AuLa$_{5}$ (#123), zirconium incorporated on the lanthanum sublattice (ZrLa) (next to 12 La), 1 out of 20 / MS0 / mean density of states in a window of roughly ±0.4 eV centred on E$_{F}$: 1.255 states/eV per atom
Al$_{2}$AsGaSb$_{2}$ (#119) / DFT-PBEsol / bulk modulus K: 58 GPa
Cr$_{8}$TaZr$_{3}$ (#8) / DFT-HSE06 / mean density of states in a window of roughly ±0.4 eV centred on E$_{F}$: 0.420 states/eV per atom
(001) In$_{6}$NiRh$_{5}$ surface (#10), 20.5 Å thick / DFT-HSE06 / work function: 4.62 eV